{"compound": "B1 La3 N2 O3", "space_group": "Pnma, no. 62", "method": "DFT (r2SCAN)", "hole mass (along c) [m_e]": 1.3, "hole mass (along b) [m_e]": 2.0, "hole mass (along a) [m_e]": 3.1}
{"compound": "Ag4P2S7", "space_group": "C2/c", "method": "DFT (r2SCAN)", "hole mass (at 10° from a) [m_e]": 0.74, "hole mass (along b) [m_e]": 3.1, "hole mass (at 10° from the normal to the ab plane) [m_e]": 12}